DFT results

r2SCAN run on As4NaRh6 in #187 finished: volume = 15.3 Å³ per atom